Formula & Space group & System & Functional & Remark & Result \\
\hline
4H-SiC & P6$_{3}$mc, #186 & oxygen–boron complex ($\mathrm{O_{i}}$–$\mathrm{B_{C}}$), lowest formation energy configuration for each q & HSE & a charge isn't stable at this strain; not checked against measurements & change in defect formation energy at +2% biaxial strain in the (001) plane for charge state +2, with the Fermi level at the VBM -518 meV; change in defect formation energy at -1% strain under uniaxial stress along [100] for charge state +2, most favorable orientation, Fermi level at the VBM 213 meV; change in defect formation energy at +1% strain under uniaxial stress along [100] for charge state +2, most favorable orientation, Fermi level at the VBM -98 meV \\
polar orthorhombic HfO$_{2}$ & Pca2$_{1}$, #29 & fluorine–fluorine complex ($\mathrm{F_{O}}$–$\mathrm{F_{O}}$), lowest formation energy configuration for each q & HSE & it may have changed its form; not checked against measurements & strain-induced shift in formation energy under +2% in-plane biaxial strain on (001), charge state q = 0 -98 meV \\